DFT results

crystal & symmetry & method & remark & electronic density of states near the Fermi level (within about 0.2 eV) [states/eV per atom] & ⟨v$_{F}$⟩ [10⁵ m/s] \\
\hline
tetragonal Ga1 In1 Lu1 Y1 & P4mm, No. 99 & HISS+SOC & doubtful & 0.355 & 6.655 \\
hexagonal Ga1 La1 Ni1 & P$\bar{6}$m2, No. 187 & optPBE-vdW & - & 0.821 & 4.022 \\